## Sr8S2TeSe5 (Immm)
DFT-HSE06 results
calculated band gap: 2.9 eV

## monoclinic ordered In<sub>0.5</sub>Al<sub>0.5</sub>Se (C2/c)
DFT-HSE06 results
calculated band gap: 1.0 eV

## orthorhombic NbW<sub>4</sub>Mo(010) surface (Cmm2), 13.4 Å film
DFT-r2SCAN results
calculated band gap: 0.0 eV

## tetragonal BaAu<sub>2</sub>ZnIn(100) surface (I-4m2), 6.7 Å film
vdW-DF-cx results
calculated band gap: 0.0 eV

## hexagonal WNi<sub>3</sub> (P6<sub>3</sub>/mmc)
DFT-HSE06 results
calculated band gap: 0.0 eV

## tetragonal CaAu<sub>2</sub>GaAl(100) surface (I-4m2), 6.2 Å film
DFT-HSE06 results
calculated band gap: 0.0 eV

## gamma-Sn<sub>3</sub>N<sub>4</sub>
DD-RSH-CAM results
calculated band gap: 1.9 eV
expt.: band gap 1.55 eV (γ, spinel)

## orthorhombic DyMoB<sub>4</sub> (Pbam)
DFT-PBEsol results
calculated band gap: 0.0 eV

## TiPd8 (I4/mmm), (001) surface, 7.7 Å film
DFT-HSE06 results
calculated band gap: 0.0 eV

## MgIn<sub>8</sub>, thin film exposing the (001) face, about 10 Å thick, with Al for the outermost In
DFT-PBEsol results
calculated band gap: 0.0 eV

## orthorhombic Co<sub>6</sub>Ga<sub>5</sub>Ge(010) surface (Cmmm), 6.0 Å film
HSE03 results
calculated band gap: 0.0 eV

## orthorhombic MgHf<sub>3</sub>N (Cmcm)
DFT-HSE06 results
calculated band gap: 0.0 eV

## tetragonal IrNi<sub>5</sub>Zn<sub>4</sub> (P4/mmm)
DFT (LDA) results
calculated band gap: 0.0 eV

## orthorhombic NaC (Immm)
HSE12 results
calculated band gap: 5.2 eV

## monoclinic ordered In<sub>0.25</sub>Al<sub>0.75</sub>P (Cm)
DFT-HSE06 results
calculated band gap: 2.4 eV

## monoclinic NaMn<sub>3</sub>O<sub>6</sub>(010) surface (C2/m), 12.6 Å film
HISS results
calculated band gap: 2.3 eV